{"compound": "ordered Mg0.125Zn0.875Se", "space_group": "F-43m", "system": "As substituting for Mg (As(Mg)), atomically ordered alloy, each species in equilibrium with its pure elemental phase", "method": "DFT-HSE06", "remark": "not checked against measurements", "formation energy with the Fermi level at midgap [eV]": 4.04, "equilibrium charge state for a mid-gap Fermi level [e]": 1, "energy of formation for net charge +2 with the electron chemical potential at the VBM [eV]": 2.46, "energy of formation for net charge +1 with the electron chemical potential at the VBM [eV]": 2.79, "energy of formation for net charge 0 with the electron chemical potential at the VBM [eV]": 4.67, "energy of formation for net charge -1 with the electron chemical potential at the VBM [eV]": 6.95}
{"compound": "ordered AlSb0.5As0.5", "space_group": "P-4m2", "system": "Te substituting for Sb (Te(Sb)), atomically ordered alloy, each species in equilibrium with its pure elemental phase", "method": "r2SCAN+rVV10 with HSE06 band edges", "remark": "not checked against measurements", "formation energy with the Fermi level at midgap [eV]": -0.43, "equilibrium charge state for a mid-gap Fermi level [e]": 1}
{"compound": "rhombohedral barium titanium oxide", "space_group": "R3m", "system": "Zr substituting for Ti (Zr(Ti)), atoms exchanged with reservoirs of the pure elements", "method": "DFT-HSE06", "remark": "a hybrid suits this metal reservoir poorly; not checked against measurements", "formation energy with the Fermi level at midgap [eV]": -0.82, "equilibrium charge state for a mid-gap Fermi level [e]": 0.00, "energy of formation for net charge 0 with the electron chemical potential at the VBM [eV]": -0.82}
{"compound": "ordered Ga0.25Al0.75P", "space_group": "P-43m", "system": "C at an interstitial site (C(i)), atomically ordered alloy, each species in equilibrium with its pure elemental phase", "method": "rev-vdW-DF2 with HSE06 band edges", "remark": "a lower state may be missing; not checked against measurements", "formation energy with the Fermi level at midgap [eV]": 4.41, "equilibrium charge state for a mid-gap Fermi level [e]": 0.00}